* NaLiTe (Pnma), (010) facet, 9.1 Å slab: HSE06 hybrid DFT average nearest-neighbor distance ⟨dNN⟩ 2.826 Å, slab thickness between the outermost nuclei 6.900 Å, separation of the closest pair of atoms 2.699 Å
* Pd2Ag2Al (I4/mmm), (110) facet, 6.1 Å slab: r2SCAN meta-GGA average nearest-neighbor distance ⟨dNN⟩ 2.642 Å, slab thickness between the outermost nuclei 4.291 Å, separation of the closest pair of atoms 2.486 Å
* BaSrPdAl (R3m), (11-20) facet, 4.4 Å slab: r2SCAN meta-GGA average nearest-neighbor distance ⟨dNN⟩ 2.757 Å, slab thickness between the outermost nuclei 3.027 Å, separation of the closest pair of atoms 2.450 Å
* CsPbTlBr6 (P312), (11-20) surface, 7.5 Å film: r2SCAN meta-GGA average nearest-neighbor distance ⟨dNN⟩ 2.785 Å, slab thickness between the outermost nuclei 6.856 Å, separation of the closest pair of atoms 2.565 Å
* Ta8Ru (I4/mmm), (100) surface, 9.7 Å film: r2SCAN meta-GGA average nearest-neighbor distance ⟨dNN⟩ 2.728 Å, slab thickness between the outermost nuclei 7.901 Å, separation of the closest pair of atoms 2.664 Å
* Ag3Cu (P4/nmm), (100) facet, 8.5 Å slab: r2SCAN meta-GGA average nearest-neighbor distance ⟨dNN⟩ 2.676 Å, slab thickness between the outermost nuclei 7.178 Å, separation of the closest pair of atoms 2.402 Å
* Hf3Ge2 (P4/mbm), (101) facet, 4.9 Å slab: r2SCAN meta-GGA average nearest-neighbor distance ⟨dNN⟩ 2.673 Å, slab thickness between the outermost nuclei 4.207 Å, separation of the closest pair of atoms 2.592 Å
* BaYb2NiO5 (Immm), (100) facet, 5.5 Å slab: DFT (PBEsol) average nearest-neighbor distance ⟨dNN⟩ 2.131 Å, slab thickness between the outermost nuclei 4.277 Å, separation of the closest pair of atoms 1.861 Å
* Ca2Ni3O8 (C2/m), (110) surface, 15.0 Å film: HSE06 hybrid DFT average nearest-neighbor distance ⟨dNN⟩ 1.884 Å, slab thickness between the outermost nuclei 13.61 Å, separation of the closest pair of atoms 1.713 Å
* Ba2Rh2Zn (R-3m), (11-20) facet, 8.9 Å slab: r2SCAN meta-GGA average nearest-neighbor distance ⟨dNN⟩ 2.601 Å, slab thickness between the outermost nuclei 7.806 Å, separation of the closest pair of atoms 2.541 Å
* Ti2STe3 (Pm), freestanding sheet, 1-layer: r²SCAN+D3(BJ) average nearest-neighbor distance ⟨dNN⟩ 2.586 Å, thickness between the outermost atoms 3.544 Å, lattice parameter a 3.659 Å, unit-cell edge length b 6.368 Å
* V2MoO6 (P42/mnm), (100) facet, 7.0 Å slab: r2SCAN meta-GGA average nearest-neighbor distance ⟨dNN⟩ 1.852 Å, slab thickness between the outermost nuclei 6.808 Å, separation of the closest pair of atoms 1.792 Å
* RhCo2Ni (P4mm), (110) facet, 5.4 Å slab: r2SCAN meta-GGA average nearest-neighbor distance ⟨dNN⟩ 2.449 Å, slab thickness between the outermost nuclei 3.843 Å, separation of the closest pair of atoms 2.382 Å
* CsMoO3 (P21/m), (001) surface, 14.2 Å film: r2SCAN meta-GGA average nearest-neighbor distance ⟨dNN⟩ 2.080 Å, slab thickness between the outermost nuclei 11.62 Å, separation of the closest pair of atoms 1.728 Å
* Sc2InN3 (Cmcm), (001) facet, 4.5 Å slab: HSE06 hybrid DFT average nearest-neighbor distance ⟨dNN⟩ 2.164 Å, slab thickness between the outermost nuclei 2.461 Å, separation of the closest pair of atoms 2.110 Å
* Sc2S (P63/mmc), (10-10) surface, 5.9 Å film: r2SCAN meta-GGA average nearest-neighbor distance ⟨dNN⟩ 2.552 Å, slab thickness between the outermost nuclei 6.461 Å, separation of the closest pair of atoms 2.529 Å